Computed values

[PBEsol ΔSCF on r2SCAN+rVV10 geometries] β-Si3N4(0001) surface with 6.0 NH2 and 6.0 NH groups per nm², surface N atom (bonded to 2 H and Si, and to Si of the adsorbate; level with the adsorbate-free surface's top heavy atom) beside intact adsorbed SiH2I2, coverage 0.67 per nm² (remark: its lab check passed, but had no case like this): N 1s XPS peak position on a binding-energy scale zeroed at the adsorbate-free surface's vacuum level and calibrated with one measured line = 403.11 eV, N 1s CLS relative to the substrate component = 2.56 eV
[r2SCAN ΔSCF on r2SCAN+rVV10 geometries] amorphous SiO2 with 4.1 OH per nm², N atom (in C11H24HfN3; bonded to H, 2 C and Hf; donating an H bond to O) of reacted HfCp(NMe2)3 (turned into C11H24HfN3 (with H from the slab, on O)), coverage 0.69 per nm² (remark: its lab check passed, but had no case like this; one small patch, and a learned potential made the glass; the surface is metastable, as it has a lower form; other products may be lower): N 1s XPS peak position on a binding-energy scale zeroed at the adsorbate-free surface's vacuum level and calibrated with one measured line = 405.05 eV